r²SCAN run on orthorhombic SiO2 (No. 36) finished: calculated energy gap of the non-polar reference = 6.17 eV
r²SCAN run on post-perovskite MgGeO3 (Cmcm), at 300 K finished: frequency ω at which the normalized cumulative κL of 100 nm grains reaches 50% = 161 cm⁻¹, frequency ω at which the normalized cumulative κL of 100 nm grains reaches 90% = 440 cm⁻¹